gaseous Pt(CO)2(py) (name: dicarbonyl(pyridine)platinum) was studied in r²SCAN-D4//ωB97X-D3(BJ) (remark: not checked against measurements; an electronic state is unsure), where its vertical ionization energy equals 7.93 eV.
An O atom (bonded to 1 In and 2 Ga; 2.39 Å from the defect) at an O vacancy (charge 0; the missing O was bonded to 1 In and 2 Ga; nearest metals Ga at 1.5 Å, In at 1.8 Å, Ga at 2.3 Å, Ga at 3.2 Å and Ga at 3.4 Å) in amorphous In-Ga oxide (In:Ga = 1:5) was studied in LAK on r²SCAN geometries (remark: such values missed their lab check; a learned potential made the glass), where its quadrupole coupling C_Q of ¹⁷O equals 5.16 MHz.
Within r²SCAN, a defect pair of Ti replacing Ga and an O vacancy defect in monoclinic Ga2O3 (6 O around the Ga site (mean 2.00 Å) and 3 Ga around the O site (mean 1.87 Å), M = 0 μ_B for charge +1, 1 μ_B for charge 0) (remark: the pair isn't bound at some charges) is found to have a mass-weighted displacement ΔQ between the charge states (+1/0) of 2.44 amu^½ Å and a largest displacement of an atom between the charge states (+1/0) of 0.20 Å.
Within CCSD(T)//ωB97X-D3(BJ), the gas-phase dissociative electron attachment e⁻ + ZnMe(tBu) → ZnMe⁻ + tBu (remark: not checked against measurements) is found to have a thermochemical threshold energy at 0 K of 1.94 eV.
An O atom (bonded to 3 In; to 4 In without the defect; 2.63 Å from the defect) at an O vacancy (charge 0; the missing O was bonded to 4 In; nearest metals In at 1.7 Å, In at 2.2 Å, In at 2.4 Å, In at 2.8 Å and In at 3.3 Å) in amorphous ternary oxide containing indium and gallium in a mole ratio of 3 to 1 was studied in HSE06 on r²SCAN geometries (remark: such values missed their lab check; a learned potential made the glass; it may ionize in a larger cell), where its quadrupole coupling C_Q of ¹⁷O equals -2.29 MHz.
substitutional As at a Si site of the coincidence interface joining Si-terminated NiSi2(111) to Ti-terminated TiN(111) (substitutional solute on the Si sublattice at 2.6 Å from the interfacial plane, 0.88 nm² per solute, 7:12 supercell matching, rotation 10.9°, in-plane strain in TiN of -2.8% and -2.8%) was studied in r²SCAN (remark: not checked against measurements; an idealized interface, with no sites tried inside the TiN), where its segregation energy from a substitutional site in bulk NiSi2 (negative if bound) equals -0.01 eV.
Within rev-vdW-DF2 on r²SCAN+rVV10 geometries, the reaction Si-N + HCl → Si-Cl + H-N of one molecule with one Si-N bond in Si52N56H16 model of Si-rich a-SiN:H with 13% hydrogen content (one representative scissile bond of 1.75 Å making angles of 108° and 133° at N, first shells: 1 H and 3 N around the attacked Si, 3 Si around the leaving N) (remark: barely checked against measurements; the glass is a bond-switching model; probably about 0.2 eV too low, to judge by coupled cluster on molecules; the highest of 2 saddles) is found to have a transition-state energy (relative to the free gas and the empty glass) of 1.75 eV and an activation barrier (from the molecule's lowest state beside the bond) of 0.64 eV.
the gas-phase reaction Mo(CH3O)2F4 + CH3OH → Mo(CH3O)3F3 + HF was studied in ωB97M-V//ωB97X-D3(BJ) (ωB97X-V for some structures) (remark: this method missed its lab check on transition metals' reaction enthalpies), where its reaction enthalpy at 298 K equals 3.1 kJ/mol, its Gibbs energy of reaction at 100 °C and 1 bar equals 11.5 kJ/mol, its Gibbs energy of reaction at 200 °C and 1 bar equals 14.6 kJ/mol, its Gibbs energy of reaction at 300 °C and 1 bar equals 17.8 kJ/mol and its Gibbs energy of reaction at 400 °C and 1 bar equals 21.0 kJ/mol.
A Si atom (bonded to 3 Si at 2.36 to 2.49 Å; 2.1 Å from the defect's centre; 8.6 Å into the Si from the interface) at a Si vacancy (charge 0; 7.6 Å into the Si from the interface) in a stack of SiO2/Si(001) under 1.5% biaxial tension was studied in HSE06 ΔSCF (remark: atoms' shifts narrowly missed their lab check; one small model of the interface; the frozen core made Si's shifts 12% too large in test molecules), where its core-level Si 2p binding-energy shift (relative to the same atom without the defect) equals 0.05 eV.
An O atom (bonded to 2 In, 1 Ga and 1 Zn; 3.10 Å from the defect) at an O vacancy holding one H (charge +1; as H on metal; the missing O was bonded to 2 In and 2 Ga; nearest metals Ga at 1.9 Å, In at 2.3 Å, Ga at 2.5 Å, In at 2.8 Å and Ga at 3.6 Å) in non-crystalline In–Ga–Zn oxide with [In]:[Ga]:[Zn] = 2:3:1 was studied in r²SCAN (remark: not checked against measurements; a learned potential made the glass; without the cell's charged background, about 0.2 eV higher per unit of positive charge; with the core hole its sign may differ), where its initial-state O 1s binding-energy shift (relative to its element's mean in the defect-free film) equals -0.40 eV and its initial-state O 1s binding-energy shift (relative to the same atom without the defect) equals 0.15 eV.
Within HSE06 on r²SCAN geometries, a Ga atom (bonded to 5 O at 1.90 to 2.05 Å) in amorphous ternary oxide containing gallium and zinc in a mole ratio of 1 to 1 (pristine structure from quench run 4) (remark: such values missed their lab check; a learned potential made the glass) is found to have a quadrupole coupling C_Q of ⁷¹Ga of 10.1 MHz.
Within r²SCAN+rVV10, the reaction Si-O + HCl → Si-Cl + H-O of one molecule with one Si-O bond in a-Hf2Si2O5N2 (at one 1.6 Å bond picked for a low transition state and for a low product, with the attacked Si bonded to 3 O and 1 N, and the leaving O to 1 Si and 1 Hf at an angle of 137° to the bond, at the transition state) (remark: a learned potential made the glass; the attacked bond doesn't fully break; a higher saddle may lie on the way) is found to have an imaginary wavenumber with the rest of the glass held still of 41 cm-1, a distance from the attacked Si to the leaving O of 1.65 Å, a distance from the attacked Si to the molecule's Cl of 3.14 Å, a distance from the molecule's Cl to the transferred H of 1.57 Å and a distance from the leaving O to the transferred H of 1.19 Å.